Calculated properties

formula  symmetry  theory  remark  net spin moment [μB per atom]  experiment
orthorhombic Tl2Te3  #71  DFT-r2SCAN  -  0.00  -
hexagonal ScRu3Si2  #191  DFT-r2SCAN  the magnetic order is undecided  0.16  -
orthorhombic Ba2ZrO3F2  #44  r²SCAN+rVV10  -  0.00  -
tetragonal Zn2(SO4)S  #122  DFT-r2SCAN  -  0.00  -
PuNi3-type ThFe3  -  DFT-r2SCAN  -  1.62  saturation moment per atom 1.03 μB (PuNi3 type, 0 K)
trigonal SrInPbH  #156  DFT-r2SCAN  -  0.00  -
orthorhombic Ag2Pb3Bi  #42  DFT-r2SCAN  -  0.00  -
NiCuZn  I4mm  DFT-r2SCAN  -  0.00  -
Li2ZnIn2  P4/m  DFT-r2SCAN  -  0.00  -
AsSeI  Pna21  r²SCAN+rVV10  -  0.00  -
hexagonal Na6ZnO4  #186  DFT-r2SCAN  -  0.00  -
monoclinic Rb2UO2Cl4  #12  DFT-r2SCAN  -  0.00  -
trigonal CuPSe3  #162  DFT-r2SCAN  the magnetic order is undecided  0.04  -
orthorhombic Hf7Zn  #42  DFT-r2SCAN  -  0.00  -
rhombohedral Li3Cu2S3  #166  r²SCAN+rVV10  -  0.00  -
KBaGeP2  Fmmm  DFT-r2SCAN  -  0.00  -
CsSnBr3  I4/mcm  r²SCAN+rVV10  -  0.00  -
NaBaBN2  P4/nmm  DFT-r2SCAN  -  0.00  -
B19 TiPd  -  DFT-r2SCAN  the magnetic order is undecided  0.00  -
LaBiTe  P4/nmm  DFT-r2SCAN  -  0.00  -
rhombohedral Cs4PbF6  #167  DFT-PBEsol  -  0.00  -
HCl  P4/nmm  r²SCAN+D4  -  0.00  -
orthorhombic CaZnSi2  #63  DFT (LDA)  -  0.00  -
α-CdSO4  -  DFT-r2SCAN  -  0.00  -
rhombohedral Pt3CuBi8  #148  r²SCAN+rVV10  -  0.00  -
SrGe2Br6  P212121  r²SCAN+rVV10  -  0.00  -
tetragonal ordered LiMg0.5Zn0.5Pt2  #123  DFT-r2SCAN  -  0.00  -
Zn3WN4  P-43m  DFT (LDA)  -  0.00  -
tetragonal BaAl2F8  #139  DFT-r2SCAN  -  0.00  -
hexagonal BaSn3  #194  DFT-PBE  -  0.00  -
Sc5Re2C7  Cmmm  r²SCAN+rVV10  -  0.00  -
La3Al2Si2  Immm  DFT-r2SCAN  -  0.00  -